DFT results

[r2SCAN] Y3Au4Al7 in C2/m: bulk modulus B0 = 107 GPa
[PBE0] Mg8Sc15AlO32 in R-3m: mass density = 3.55 g/cc, energy above the lowest-energy combination of other phases = 45 meV/atom
[r2SCAN] Y2Co3Al9 in Cmcm, interstitial H: E_bind (single H interstitial) = 0.39 eV, partial atomic volume of a single added H atom = 0.7 Å^3, total magnetic moment of the cell with one extra H atom relative to the pristine cell = 0.00 μ_B
[r2SCAN+U+rVV10] Ni5(TeO3)4Br2 in C2/c: maximum local magnetic moment = 1.70 μ_B, magnetisation μ0M = 0.00 T, min(E_non-FM) − EFM = -6 meV per magnetic atom
[r2SCAN] niobium arsenide (107) surface in I4_1md: γ_surf = 2.04 J m⁻²
[r2SCAN+rVV10] GdICl2 in C2/m: calculated bandgap energy = 3.12 eV
[r2SCAN+rVV10] Sc5O7 (10-2) surface in C2/m: γ_surf = 1.32 J m⁻²
[r2SCAN] TcAl6 in Cmcm: total magnetic moment per atom = 0.00 μB per atom
[the study of a defect (r2SCAN+rVV10, against HSE06's band edges)] C6H12O in Pc, B-on-C substitution: defect formation energy at mid-gap under the most favorable growth conditions = 3.29 eV
[r2SCAN] Ac2Pt4Ge in P21/m: atomic volume = 22.3 Å3/atom
[the study of adsorption in BEEF-vdW (on RPBE's structures)] PtS in R-3m, (0001) surface: σ_BEEF-vdW(ΔE_ads(O)) = 0.04 eV, BEEF-vdW ensemble standard deviation of the OOH adsorption energy = 0.25 eV, Bayesian error estimate (BEEF-vdW) for the difference in oxygen and OOH adsorption energies = 0.25 eV
[r2SCAN+U] Zn2CoTeO6 in R3: mass density = 6.37 g/cc, energy above the lowest-energy combination of other phases = 40 meV/atom